formula, symmetry, method, remark, Hf-site bond distance averaged over the first neighbor shell [Å]
Hf-Co-Al compound Hf2CoAl4, Cm, r2SCAN meta-GGA, doubtful: the result may have an error that comes from the set-up or the analysis, 2.959